Computed values

* tetragonal NaLaVO4 (sodium lanthanum vanadium oxide) (I4mm), spin-polarized, FM: LDA net moment 0.10 μB per atom
* rhombohedral RuCu4 intermetallic (R-3m), cell parameters taken from NiCu4: MS2 density of states within about 0.2 eV of the Fermi level 0.576 states/eV per atom